Computed values

According to r²SCAN+rVV10, monoclinic K2Na2NpS4 [C2/m] has an energy above hull of 60 meV/atom, a cohesive energy of 3.92 eV/atom, a density of 3.17 g/cm³ and a formation energy with spin-orbit coupling of -1.544 eV/atom.